Calculated properties

With DFT-r2SCAN, we obtain for carbon on the nitrogen site in an amorphous HfO₂/amorphous SiO₂ stack between TiN(001) electrodes with 1.7 excess oxygen atoms per nm² (in the electrode's outer plane at interface 1 (with the amorphous HfO2), at a site bonded to 5 Ti, 8.6×10¹³ per cm²) (remark: one site in one model; only its sign was checked against measurements) a Δφbn (positive if EWF rises) of -0.01 eV. Calculations on La-for-Hf substitution in the TiN(001)/a-HfO₂/TiN(001) stack (2.5 Å from the electrode's outer plane at interface 1, at a site bonded to 1 N + 5 O, 8.6×10¹³ per cm²) with DFT-PBEsol (remark: one site in one model; includes a wider rearrangement of the stack; another form of the defect shifts it differently; only its sign was checked against measurements) yield a Δφbn (positive if EWF rises) of 0.35 eV.